DFT results

crystal  space group  system  functional  remark  result
1T-HfS2  P-3m1  Gd-on-Hf substitution (Gd_Hf), 1 out of 9  PET-OMat-S+D3(BJ) (machine-learned potential)  -  substitutional energy 0.5 eV
NiPSe3  R-3  sheet, 1L  HSE06+D3  not the ground state  maximum local spin moment 1.482 μB
Hf4InTe8  R-3m  neutral In vacancy (V_In), 52-site supercell  r2SCAN  -  mean outward relaxation of the nearest neighbours around the defect -0.009 angstrom; maximum host-atom displacement Δr_max 0.030 angstrom
Ti4VGa3  I4/mmm  Al-on-Ga substitution (Al_Ga) (8-fold site), 1 out of 12  PET-OMat-S (machine-learned potential)  -  substitutional energy 0.1 eV
NaAlPo2  I4/mcm  (101) surface, 5.3 Å film  HSE06  -  calculated bandgap energy 2.3 eV
Ga4B3P7  Cm  neutral P vacancy (V_P) (site 2 of 7), 42-atom cell, chemical potentials of the pure elements  r2SCAN+D3(BJ)  -  formation energy 3.3 eV
Sr3Fe2SnO9  P-3  neutral Fe vacancy (V_Fe), 45-atom cell, chemical potentials of the pure elements  r2SCAN  -  formation energy 7.2 eV
SrMgAu5  I-4m2  -  r2SCAN  -  E_f -0.6 eV per atom